Calculated properties

* bare TiN(100), reaction RuCp2 → C10H9Ru* + H* (by C-H scission, on the surface's metal atoms; RuCp2 = bis(cyclopentadienyl)ruthenium) at a full inhibitor layer of acetic acid (bound by AcOH → C2H3O2* + ½ H2; 5.6 per nm²), 1.78 nm² cell, gas at 10 Pa: transition-state theory on rev-vdW-DF2//r2SCAN+rVV10 (remark: not checked against measurements; from a constrained structure, not a true saddle; the final products' energy is unknown; with estimated vibrations) lg(r_net / s⁻¹) per site, competing pathways excluded, T = 150 °C -55.1, lg(r_net / s⁻¹) per site, competing pathways excluded, T = 250 °C -44.5, lg(r_net / s⁻¹) per site, competing pathways excluded, T = 350 °C -37.3
* Cu (copper) (Fm-3m), unsupported 3.93-nm-thick nanosheet with (100) faces, made, 22 atomic layers, 300 K, current along [011], by projection on atomic spheres: r2SCAN proportion of the total ballistic conductance G_bal in atomic plane 7, counting from the top 4.6 %, proportion of the total ballistic conductance G_bal in atomic plane 8, counting from the top 4.6 %, proportion of the total ballistic conductance G_bal in atomic plane 9, counting from the top 4.6 %, proportion of the total ballistic conductance G_bal in atomic plane 10, counting from the top 4.6 %, proportion of the total ballistic conductance G_bal in atomic plane 11, counting from the top 4.6 %
* the gas-phase reaction CHI3 → CI3 + H: a collision-limit estimate on r2SCAN-D4//PBE0-D3(BJ) (remark: not checked against measurements) upper-bound log10 k(p→∞) at 200 °C, with k in s⁻¹ -22.7, upper-bound log10 k(p→∞) at 300 °C, with k in s⁻¹ -15.8, upper-bound log10 k(p→∞) at 400 °C, with k in s⁻¹ -10.9
* O_i in a-InGaZnO4 (quench rate 3 K/ps), at a site where it rests at charge 0 as a peroxide ion, with O bonded to Ga at 1.89 Å, Zn at 2.01 Å, Ga at 2.27 Å, and O bonded to Ga at 1.96 Å, Zn at 2.26 Å: r2SCAN (remark: a learned potential made the glass; not checked against measurements, and a related check on crystals missed; one site in one model) charge-state transition level (0/2-) referenced to the VBM 0.69 eV
* Si3N4/Al0.25Ga0.75N (polar faces), N atom (bonded to 3 Si at 1.65 to 1.76 Å; 3.0 Å from the defect's centre; 5.5 Å into the amorphous Si3N4 from the interface at the metal face (0001) of Al0.25Ga0.75N) at an N vacancy (charge +1; 3.4 Å into the amorphous Si3N4 from the interface at the metal face (0001) of Al0.25Ga0.75N) in a stack: HSE06 ΔSCF (remark: atoms' shifts narrowly missed their lab check; one small model of the interface; includes this model's interface dipole) N 1s BE shift (reference: mean line position inside defect-free Al0.25Ga0.75N) 0.47 eV
* previously adsorbate-free (111) face of bixbyite-structure In2O3 carrying 4.5 hydrogen adatoms per square nanometer, 1.78 nm² cell: RPBE//r2SCAN+rVV10 (remark: a rebuilt layer, which a real surface needn't reach; electrons probably enter the slab's conduction band, so it's sensitive to the cell and method) vacuum potential energy step change from the unmodified surface, relative to the deep-slab potential -0.79 eV
* single Mn atom on freestanding GaS monolayer with one S vacancy in the top S layer: HSE06+rVV10 on r2SCAN+rVV10 geometries (remark: the same calculation in r2SCAN+rVV10 missed its lab check) binding energy at the global-minimum site with respect to the free atom, positive if bound 2.02 eV, energy at the penetration transition state, referenced to the free atom 0.26 eV, energy at the global minimum site vs. adatom on the pristine sheet -2.06 eV, saddle-point energy for permeation through the sheet, relative to an adatom on the pristine sheet 0.22 eV
* reaction Rh(acac)(cod)* → Rh(CH3C(O)CHC(CH2)O)(cod)* + H* on Rh(111) precovered with 1.3 acac per nm², 1.57 nm² cell, acac: acetylacetonate, cod: 1,5-cyclooctadiene: rev-vdW-DF2 (remark: this method missed its lab check on clean surfaces' barriers) activation barrier relative to the adsorbed reactant 0.48 eV, coverage-induced shift of the transition-state energy from its clean-surface value, both relative to the gas phase 0.36 eV
* cubic boron monoarsenide (F-43m), Al interstitial defect (Al_i), charge +1, no free-carrier scattering: r2SCAN + T-matrix and Boltzmann transport (remark: this method missed its lab check on dopants that give free carriers; rough, as its electronic state depends on the k-points) lattice thermal conductivity at 300 K for a defect concentration of 1 × 10¹⁷ cm⁻³ 1400 W/(m·K), κ_lat(300 K) at a defect concentration of 1×10¹⁸ cm⁻³ 1070 W/(m·K), phonon contribution to the thermal conductivity at 300 K with 1 × 10¹⁹ defects per cm³ 409 W/(m·K), lattice contribution to the thermal conductivity at 300 K with 1 × 10²⁰ defects per cm³ 126 W/(m·K), 300 K lattice thermal conductivity at a defect density of 1E21 cm-3 55.3 W/(m·K)
* CH3C(CH3)OH* → CH3C(CH2)OH* + H* on Ir(111): optB88-vdW//rev-vdW-DF2 (remark: the same calculation in rev-vdW-DF2 missed its lab check) activation barrier relative to the adsorbed reactant 0.57 eV
* freestanding corundum-type Al2O3 (α phase, R-3c) nanosheet with (11-20) faces and a thickness of 6 cation layers, indexed on a 4.8 × 4.8 × 13.0 Å cell, with 1 × (O replaced by 2 F) on each face per 36 Å² cell: LDA on r2SCAN+rVV10 geometries (remark: not checked against measurements) surface energy γ (mean of both faces, relative to the crystal and free HF and H2O at 0 K) 0.90 J m-2, energy relative to the bulk α (corundum, R-3c) phase and free HF and H2O at 0 K 165.8 meV per cation, formation energy of the F-substituted slab from the clean slab and HF with loss of H2O, per O replaced by 2 F (negative if favourable) -3.345 eV, magnitude of the vacuum-level offset between the two faces 0.00 eV
* gaseous AuBr, name: gold monobromide: B2GP-PLYP-D3(BJ)//ωB97X-D3(BJ) (remark: not checked against measurements) vertical electron affinity 2.00 eV, AEA 2.12 eV, vertical electron detachment energy of the anion 2.32 eV
* cubic boron monophosphide, La atom occupying a B lattice site (LaB), in the growth that favours it most, with chemical potentials relative to the elements of -3.45 eV for La and -0.79 eV for B: r2SCAN with HSE06 band edges (remark: not converged with the cell's size; an unsure finite-size correction; not checked against measurements) defect formation energy ΔH_D,q (q = +2, E_F = E_V) 8.90 eV
* a-HfO2 with OH coverage of 6.7 nm⁻², O atom (bonded to Mo, and to Hf of the surface) of intact adsorbed MoO2Cl2, coverage 0.84 per nm²: PBEsol ΔSCF on r2SCAN+rVV10 geometries (remark: its lab check passed, but had no case like this; one small patch, and a learned potential made the glass) BE(O 1s) relative to E_vac of the surface prior to adsorption (single-line experimental calibration) 535.59 eV, O 1s binding energy shift relative to the substrate peak 1.08 eV
* breakdown of W(CO)4 already adsorbed on tungsten (110) into W(CO)3* and CO*: RPBE//rev-vdW-DF2 (remark: the barrier may be far too high, as the path may not begin at the reactant's lowest pose) activation barrier relative to the adsorbed reactant 0.68 eV
* h-BN-like AlN with 16.7% In substitution on the cation sublattice, layers constrained to be planar, clamped to the wurtzite phase's (0001) plane at -1% biaxial strain, one quasi-random Al40In8N48 cell: HSE06 on r2SCAN+rVV10 geometries (remark: not checked against measurements) valence band maximum relative to that of the wurtzite film, aligned at the anions 0.98 eV, conduction band minimum relative to that of the wurtzite film, aligned at the anions 0.48 eV